(010) Y3GeTe2 surface (C2/m, no. 12), 6.3 Å slab
functional: DFT-r2SCAN
surface energy per unit area: 1.41 J m⁻²

HgCu2SiS2Se2 (C2, no. 5), vanadium atom occupying a silicon lattice site, site fraction 1/4
functional: DFT-HSE06
ΔE_sub: -0.39 eV

Ni2Cr (I4/mmm, no. 139)
functional: DFT-r2SCAN
V/N: 10.6 Å^3/atom

Pt7Nb (C2/m, no. 12), point defect Nb(Pt)[0] (next to 12 Pt), 32-atom supercell, Pt-rich conditions
functional: r2SCAN+D3(BJ)-ATM
defect formation energy: 0.87 eV

Ga3BN3P (P3m1), (11-20) surface, 7.9 Å film
functional: DFT-r2SCAN
IP: 5.23 eV

SrCa5Ir2O12 (P1)
functional: sX-LDA
net magnetization: 0.30 μB/atom

Sc4Se3S (Cmmm, no. 65)
functional: DFT-r2SCAN
lattice constant a: 7.664 Å
lattice parameter b: 10.82 Å
c lattice constant: 3.806 Å

YRhPt (C2/m), Ni substituting for Rh, 1 in 12
functional: DFT-r2SCAN
lattice constant a: 9.196 Å
lattice parameter b: 5.367 Å
c lattice constant: 5.317 Å
average of the 6 shortest interatomic distances from the doping site: 2.597 Å
lattice volume change on a per-atom basis: -0.556 %

CdCu2Ca5 (I4/mcm, no. 140), point defect V(Cd)[0], supercell size: 32 atoms
functional: DFT-HSE06
D(E) averaged from about 0.4 eV below to about 0.4 eV above EF: 0.582 states/eV per atom

AuLiS2 (C2/m, no. 12), point defect P(S), x_P = 8.33%
functional: DFT-PBEsol
total spin magnetic moment of the cell: 0.955 Bohr magnetons
highest spin moment of any atom: 0.235 Bohr magnetons

Ni3RhCa2Sb4 (C222, no. 21), point defect Pd(Ni) (4-fold site), site fraction 1/9
functional: DFT-r2SCAN
D(E) averaged from about 0.4 eV below to about 0.4 eV above EF: 0.549 states/eV per atom

AmCl3 (P63/m)
functional: PBEsol+SOC
remark: doubtful
D(E) averaged from about 0.4 eV below to about 0.4 eV above EF: 1.229 states/eV per atom

(100) MoSc2Si2 surface (P4/mbm, no. 127), 13.3 Å slab
functional: DFT-HSE06
calculated band-gap energy: 0.00 eV

(010) RhTaGe surface (Pnma, no. 62), 7.7 Å slab
functional: rev-vdW-DF2
WF: 4.88 eV

Ni3Cu3Sc5Mg (Imm2, no. 44)
functional: r2SCAN+rVV10
D(E) averaged from about 0.4 eV below to about 0.4 eV above EF: 0.624 states/eV per atom

WTiO4 (P21212), (100) surface, 11.6 Å film
functional: DFT-HSE06
calculated band-gap energy: 0.00 eV

InAl3P2As2 (Cm), (010) surface, 8.0 Å film
functional: N12-SX
IP: 5.82 eV

(110) Nb2TaV2C5 surface (C2/m, no. 12), 11.6 Å slab
functional: rev-vdW-DF2
remark: doubtful: it includes the strain energy of another functional's geometry
surface energy per unit area: 3.40 J m⁻²

(101) Sn2Co2Ca surface (I4/mmm, no. 139), 3.9 Å slab
functional: DFT-r2SCAN
average nearest-neighbour interatomic distance: 2.595 Å
z_max − z_min of the slab's atomic positions: 3.372 Å
minimum distance between any two atoms: 2.453 Å

Cu2PdSe4 (Imma, no. 74)
functional: DFT-r2SCAN
lattice constant a: 7.114 Å
lattice parameter b: 7.323 Å
c lattice constant: 10.64 Å

In2GaAlAs4 (P-4m2), neutral Ga vacancy, 32-atom cell
functional: DFT-r2SCAN
avg. 1NN radial relaxation around the defect (+ outward, − inward): -0.170 Å
largest displacement of a host atom: 0.198 Å

(100) Hf4MgN5 surface (I4/m, no. 87), 10.6 Å slab
functional: HSE12s
D(E) averaged from about 0.2 eV below to about 0.2 eV above EF: 0.297 states/eV per atom

MoCu2Br6 (R-3, no. 148)
functional: HSE06+D3(BJ)
remark: doubtful: it includes the strain energy of another functional's geometry
formation enthalpy: -0.69 eV atom⁻¹

AlGa7As7Sb (R3m, no. 160), point defect V(Ga)[0] (site 4 of 7), supercell size: 48 atoms
functional: DFT-PBEsol
remark: doubtful
total spin magnetic moment of the cell: 0.240 Bohr magnetons
highest spin moment of any atom: 0.031 Bohr magnetons

Ga2AlN2As (Imm2)
functional: DFT-HSE06
calculated band-gap energy: 0.00 eV

VPt4SSe9 (P3m1)
functional: r2SCAN+rVV10
D(E) averaged from about 0.4 eV below to about 0.4 eV above EF: 0.291 states/eV per atom
spin polarisation in the vicinity of the Fermi level: 54.92 %
highest spin moment of any atom: 1.651 Bohr magnetons

Pt7Rh2 (P-31m, no. 162), point defect Ni(Pt) (next to 6 Pt and 6 Rh), site fraction 1/21
functional: PET-OMat-S (machine-learned potential)
ΔE_sub: -0.03 eV

WMoO6 (Pm)
functional: DFT-PBEsol
directional harmonic mean hole mass ⟨1/mh*⟩⁻¹: 1.692 m₀

SnPdPt6 (P4/mmm, no. 123), point defect V(Sn)[0], supercell size: 32 atoms
functional: MS-B86bl
D(E) averaged from about 0.4 eV below to about 0.4 eV above EF: 1.075 states/eV per atom

BaSrCa4P4 (C2/m)
functional: DFT-PBEsol
remark: doubtful: it relaxed to a cell whose proportions differ from the given one's by over 8%
vL (polycrystal): 5.030 km s⁻¹
vt (polycrystal): 2.823 km s⁻¹
Debye temperature derived from elastic moduli: 304.9 K

Cu2MnO5 (C2/m, no. 12), point defect V(Cu)[0] (4-fold site), supercell size: 32 atoms
functional: r2SCAN+rVV10
D(E) averaged from about 0.4 eV below to about 0.4 eV above EF: 0.329 states/eV per atom
spin polarisation in the vicinity of the Fermi level: 13.50 %
total spin magnetic moment of the cell: 5.181 Bohr magnetons
highest spin moment of any atom: 0.676 Bohr magnetons

PdPt2 (I4/mmm, no. 139), point defect Co(Pt), site fraction 1/18
functional: DFT-PBEsol
lattice constant a: 2.753 Å
c lattice constant: 11.66 Å
average of the 12 shortest interatomic distances from the doping site: 2.718 Å
lattice volume change on a per-atom basis: -0.801 %